First-principles data

When Fe3Co4Ga (P4/mmm) is calculated with r²SCAN, the theoretical band gap is 0.00 eV. We ran r²SCAN on Li2LaCu9 (R-3m) and found that its theoretical band gap is 0.00 eV.